First-principles data

Within HSE06-D3(BJ)//r2SCAN+rVV10, the etch step HCl(g) → Cl (on 2 La) + H (on 1 O), with the surface's La-O formed (HCl splitting its H-Cl bond, starting over La and O) on bare (0001) surface of hexagonal La2O3 (1.20 nm² cell) (remark: not checked against measurements) is found to have an E_rxn (product minus isolated reactants) of -2.10 eV.

the reaction SiH2I2* → SiH2I* + I* on Ni-terminated δ-Ni2Si(100) (axes b < a < c) precovered with 5.7 CO per nm² (1.05 nm² cell) was studied in RPBE//rev-vdW-DF2 (remark: not checked against measurements; the layer rearranges into a higher form than its reference, and a lower one may exist; it may split as it lands), where its reaction energy at infinite separation of the adsorbed species equals -0.61 eV.

the reaction cyclo[CH(SiH)CHCHCHCH]* → (Cp)* + SiH* on Si/Ti-terminated C54-TiSi2(131) (axes a < b < c) was studied in optB88-vdW//rev-vdW-DF2 (remark: not checked against measurements), where its reaction energy at infinite separation of the adsorbed species equals -1.07 eV.

The reaction S-S + H2 → S-H + H-S of one molecule with one S-S bond in amorphous GeS2 (mean over 2 typical bonds) was studied in rev-vdW-DF2 on r2SCAN+rVV10 geometries (remark: the same calculation in r2SCAN+rVV10 missed its lab check on reaction energies; a learned potential made the glass; many such bonds gave no path; at some sites it includes a lasting rearrangement of the glass), where its ΔrE relative to the infinitely separated molecule and glass, negative if exoergic equals -0.62 eV.

Within RPBE//r2SCAN+rVV10, the etch step (*As)2(*AsBr)GaBr → the surface without it + GaBr(g) (GaBr leaving; once the site has reacted with 1 Br2) on clean In0.5Ga0.5As(110) surface (1.46 nm² cell) (remark: not checked against measurements; the alloy is an ordered stand-in) is found to have a ΔE to the separated products of 1.62 eV.

O transfer from adsorbed MoOI2 to the Mo/Si-terminated tetragonal MoSi2(110) surface to give MoI2* and O* was studied in rev-vdW-DF2 (remark: this method puts whole depositions too far uphill), where its reaction energy at infinite separation of the adsorbed species equals 0.46 eV.

Within RPBE//rev-vdW-DF2, the reaction ZrCp2Cl2* + AlI2* → ZrCp2Cl* + AlClI2* on Al-terminated D023-ZrAl3(110) (remark: this method puts whole depositions too far uphill) is found to have a reaction energy at infinite separation of the adsorbed species of -0.12 eV.

Within rev-vdW-DF2, the reaction SiF2(CH3)2* → SiF(CH3)2* + F* on Pt(111) (remark: not checked against measurements) is found to have a reaction energy at infinite separation of the adsorbed species of 1.12 eV.

Within RPBE//rev-vdW-DF2, the reaction AlCpCl* → AlCl* + (Cp)* on Al-terminated Ni2Al3(10-11) (remark: this method puts whole depositions too far uphill) is found to have a reaction energy at infinite separation of the adsorbed species of -0.90 eV.

CH2NH2* → CH2NH* + H* on the Ni/Si-terminated NiSi(010) surface (lattice parameters b < a < c) was studied in optB88-vdW//rev-vdW-DF2 (remark: not checked against measurements), where its reaction energy at infinite separation of the adsorbed species equals -0.22 eV.

Within r2SCAN+rVV10, the ligand transfer F* + AlCl(CH3)2 → CH3* + AlFCl(CH3), which hands CH3 to a top La atom (originally bonded to 9 F; already with 1 CH3 in place of as many F) on LaF3(0001) (1.33 nm² cell) (remark: not checked against measurements; the ligand ends on another atom) is found to have a ΔE_rxn (separated reactants → separated products) of 0.99 eV and a product desorption energy of 1.32 eV.

O2(ads) → 2 O(ads) on Ir(211) covered with 1.8 CH2CHCH2 nm⁻² (1.09 nm² cell) was studied in RPBE//rev-vdW-DF2 (remark: not checked against measurements), where its reaction energy at infinite separation of the adsorbed species equals -2.38 eV.

Within r2SCAN+rVV10, the reaction SiH2(g) → SiH2* (addition to dangling bonds; the Si atom bridges the two sites) at the two atoms of one dimer (bare C and bare C) on otherwise H-covered diamond(001)-2×1 (1.01 nm² cell) (remark: not checked against measurements; a structure isn't fully relaxed) is found to have an energy change on going from the separated reactants to the product of -4.20 eV.

The reaction O-H* + O-Si(OH)3* → (O)2Si(OH)2* + H2O (condensation; following O-H* + SiCl4 → O-SiCl3* + HCl and then O-SiCl3* + H2O → O-SiCl2(OH)* + HCl and then O-SiCl2(OH)* + H2O → O-SiCl(OH)2* + HCl and then O-SiCl(OH)2* + H2O → O-Si(OH)3* + HCl; the grafted Si is bonded to one O of the surface) on amorphous SiO2 with a surface OH density of 4.1 nm⁻² (1.45 nm² cell) was studied in HSE06-D3(BJ)//r2SCAN+rVV10 (remark: not checked against measurements; one patch of a glass that a learned potential made), where its energy of the separated products relative to the initial state equals 0.75 eV, its reaction energy to the separated products, at the best site found equals 0.55 eV, its reaction energy to the adsorbed products, before desorption equals 0.26 eV and its desorption energy of the gas-phase product equals 0.49 eV.

Within r2SCAN+rVV10//rev-vdW-DF2, TaNBr4* decomposition to TaBr4* + N* on the N termination of ε-TaN(10-11) (remark: this method puts whole depositions too far uphill) is found to have a reaction energy at infinite separation of the adsorbed species of 0.31 eV.

Within optB88-vdW//rev-vdW-DF2, the reaction Si2H6* → 2 SiH3* on Co/Si-terminated CoSi(100) precovered with 13.7 Si per nm² (1.17 nm² cell) (remark: not checked against measurements) is found to have a reaction energy at infinite separation of the adsorbed species of -1.29 eV.

the dissociation of adsorbed Rh(chd) into adsorbed Rh(cyclo[CH2CHCHCHCHCH]) and adsorbed H on Rh(100) (chd: 1,3-cyclohexadiene) was studied in rev-vdW-DF2 (remark: this method puts whole depositions too far uphill; a bond is so stretched that an adsorbate may be little more than its pieces), where its reaction energy at infinite separation of the adsorbed species equals -0.57 eV.

the reaction WCl* → W* + Cl* on Si-terminated tetragonal WSi2(112) precovered with 14.5 O per nm² (1.24 nm² cell) was studied in RPBE//rev-vdW-DF2 (remark: this method puts whole depositions too far uphill; the surface itself rearranges; the layer rearranges into a higher form than its reference, and a lower one may exist; an adsorbed state may be short-lived; the layer has a lower arrangement that the search missed; may include a further rebuilding of the surface), where its reaction energy at infinite separation of the adsorbed species equals -0.84 eV.

The reaction I* + H* → HI(g) (recombinative desorption) at the two atoms of one dimer (Si-I and Si-H) on otherwise saturated Cl/Si(001)-(2×1) surface (2.36 nm² cell) was studied in HSE06-D3(BJ)//r2SCAN+rVV10 with a ωB97M-V cluster correction (remark: not checked against measurements), where its energy of the separated products relative to the initial state equals 3.19 eV, its reaction energy to the adsorbed products, before desorption equals 2.37 eV and its desorption energy of the gas-phase product equals 0.83 eV.

Within RPBE//r2SCAN+rVV10, the etch step *Zr + *OH + HI(g) → *Zr-I + H2O(g) (HI turning OH into H2O) on hydroxylated monoclinic ZrO2(-111) slab with 2.3 terminal OH, 2.3 bridging OH and 2.3 H2O per nm² of surface (1.33 nm² cell) (remark: not checked against measurements) is found to have a ΔE (separated reactants → separated products) of -0.49 eV, a reaction energy from separated reactants to adsorbed products of -0.89 eV and a desorption energy of the gas-phase product of 0.40 eV.

the reaction HN(CH3)2* → N(CH3)2* + H* on Al/Ru-terminated RuAl(110) was studied in RPBE//rev-vdW-DF2 (remark: not checked against measurements), where its reaction energy at infinite separation of the adsorbed species equals 0.27 eV.

Within optB88-vdW//rev-vdW-DF2, the surface reaction Al(CH3)ClI* → Al(CH3)I* + Cl* over θ-CuAl2(101) (Al/Cu termination) (remark: this method puts whole depositions too far uphill) is found to have a reaction energy at infinite separation of the adsorbed species of 0.06 eV.

Within RPBE//r2SCAN+rVV10, the reaction Mg(C5H5)2(g) → MgC5H5* + C5H5* (dissociative adsorption; MgC5H5 goes to the N atom and C5H5 to the Ga atom) at two top atoms that face each other across a trough (bare Ga and bare N) on clean GaN (10-10) facet (1.32 nm² cell) (remark: not checked against measurements) is found to have an energy change on going from the separated reactants to the product of -0.42 eV.

Within rev-vdW-DF2 on r2SCAN+rVV10 geometries, the reaction Zn-O + HF → Zn-F + H-O of one molecule with one Zn-O bond in Zn2SiO4 in the amorphous state (at one 2.04 Å bond picked for a low transition state, with the attacked Zn bonded to 5 O, and the leaving O to 1 Si and 2 Zn at angles of 104° and 125° to the bond) (remark: the same calculation in r2SCAN+rVV10 missed its lab check on reaction energies; a learned potential made the glass; other bonds change too; the search is unsure in glasses with a metal; the molecule falls apart with no barrier) is found to have a ΔrE relative to the infinitely separated molecule and glass, negative if exoergic of -0.76 eV.